Computed values

Compound	Symmetry	Case	Theory	Remark	Result	lab value
ordered Hf0.5Ti0.5Os	Fm-3m	-	r²SCAN	-	resistivity at 300 K 5.7 μΩ cm	-
ZnBe4Se5	I-4m2	temperature: 300, bands: hse06, carriers: holes, doping: 19	AMSET (r²SCAN's bands fitted to HSE06's, with spin-orbit coupling)	-	mobility of holes at 300 K by AMSET 79 cm²/(V s); mobility of holes at 300 K by AMSET along the second-best axis 87 cm²/(V s); share of polar phonons in the pure crystal's scattering of holes at 300 K 87 %; rate at which polar phonons scatter holes in the pure crystal at 300 K 29.7 per ps; mobility with 10¹⁹ holes per cm³ at 300 K by AMSET 47 cm²/(V s); conductivity with 10¹⁹ holes per cm³ at 300 K by AMSET 75 S/cm	-
Li4Ti11B6O12	P321	-	r²SCAN	the magnetic order is undecided	largest atomic moment 0.14 μB; magnetisation 0.01 T; size of the spin polarisation at Fermi level 67 %; lead of parallel spins over the best other order 1.7 meV per magnetic atom	-
Ca4Ir7As6	Im-3m	-	r²SCAN	-	volume 17.1 Å³/atom	-
zinc blende ZnS	-	temperature: 900, doping: 20	r²SCAN	-	conductivity mass with 10²⁰ electrons per cm³ at 900 K 0.27 mₑ; complexity factor with 10²⁰ electrons per cm³ at 900 K 0.7; peak power factor with electrons at 900 K for 10 fs along the best axis 8.7 μW/(cm K²); conductivity mass with 10²⁰ holes per cm³ at 900 K 0.83 mₑ; complexity factor with 10²⁰ holes per cm³ at 900 K 4.5; peak power factor with holes at 900 K for 10 fs along the best axis 86.9 μW/(cm K²)	-
NaCaCu2As2	P-3m1	-	r²SCAN	-	formation energy -0.65 eV/atom	-
CsCl-type CaHg	Pm-3m	-	r²SCAN	-	magnetic moment 0.00 μB/atom	-
Cs2ZrSeCl4	Immm	-	HSE06	-	theoretical band gap 2.87 eV	-
PdBeSi	F-43m	-	r²SCAN	-	width of the clear window above the lowest plasmon 0.00 eV; width of the hyperbolic range of photon energy 0.00 eV; chroma C* 12; lightness L* 96; redness a* -3; yellowness b* 12	-
TiO(SO4)	Cc	-	r²SCAN	-	formation energy -2.20 eV/atom	TiO(SO4) (phase not stated): formation enthalpy = -1637 kJ/mol (298 K)
ScZrSi3	Pmmn	-	r²SCAN	-	share of sunlight that a flat surface absorbs 47 %; plasmonic quality −ε1/ε2 at 633 nm 0.00; reflectance at 633 nm 47 %; transmittance of daylight through a film 10 nm thick 25 %; contrast of the reflectance between polarisations at 633 nm 6 points; mean ε2 of the transitions between bands from 800 to 2500 nm 32.2	-
K3VO4	I-42m	-	r²SCAN	-	formation energy -2.31 eV/atom	-